First-principles data

M06-SX run on tetragonal Ag2TeI4 [I4/m], P substituting for Te, 1 of 4 replaced finished: calculated largest gap near EF = 1.672 eV, calculated energy of the lowest unoccupied state relative to the highest occupied state = 1.672 eV, total spin magnetic moment of the cell = 1 μB, largest on-site spin moment = 0.403 μB
hybrid DFT (HSE06) run on monoclinic Ga3Al4PAs6 [Cm], Cd substituting for Ga (next to 2 As and 2 P), 1 of 6 replaced finished: calculated largest gap near EF = 1.919 eV, calculated energy of the lowest unoccupied state relative to the highest occupied state = 0.000 eV
HISS run on monoclinic Sn2Ge3S2Se3 [Cm], neutral Ge vacancy defect (next to 2 S and 4 Se), 30 atoms per supercell finished: calculated largest gap near EF = 0.392 eV, calculated energy of the lowest unoccupied state relative to the highest occupied state = 0.000 eV
DD-RSH-CAM run on AlSb [F-43m] finished: calculated largest gap near EF = 1.781 eV, calculated energy of the lowest unoccupied state relative to the highest occupied state = 1.781 eV; vs experimental value: band gap = 1.62 eV (zincblende)